Calculated properties

## tetragonal antimony oxybromide (P4/nmm, No. 129), +4.5% (001) biaxial strain, out-of-plane dimension fixed
r2SCAN+D3(BJ) results
mean electron effective mass: 0.35 m_e

## monoclinic Ag1 As1 K1 Rb1 (P21/m, No. 11)
SOGGA results
mean electron effective mass: 0.26 m_e

## monoclinic Ba2 O9 Sr1 Ti3 (Cm, No. 8)
vdW-DF-C09 results
mean electron effective mass: 0.70 m_e

## monoclinic Ca1 I4 Sn1 (C2/m, No. 12)
r2SCAN+rVV10 results
mean electron effective mass: 0.41 m_e

## BaSiF6 (Fm-3m)
GGA-PBEsol results
mean electron effective mass: 0.61 m_e

## Sc2GeO4 (R-3m), at 4.5 GPa
r²SCAN results
mean electron effective mass: 0.62 m_e

## tetragonal Cl2 F1 Sn1 (I4/mmm, No. 139)
GLLB-SC results
mean electron effective mass: 0.34 m_e

## triclinic H7 N3 O2 Si2 (P-1, No. 2)
TASK results
remark: doubtful
mean electron effective mass: 4.82 m_e